First-principles data

When Ca$_2$HgO$_2$Cl$_2$ [C2/m] is calculated with DFT-r2SCAN, the energy above hull is 0.0 meV/atom, the cohesive energy is 4.15 eV/atom, the density is 4.39 g/cm³ and the formation energy with spin-orbit coupling is -2.308 eV/atom.
When distrontium diphosphate [C2/m] is calculated with DFT-r2SCAN, the energy above hull is 70 meV/atom, the cohesive energy is 5.70 eV/atom and the density is 3.58 g/cm³. Measurements on Sr2P2O7 (α, Pna21) find a density of 3.65 g/cm³ (X-ray).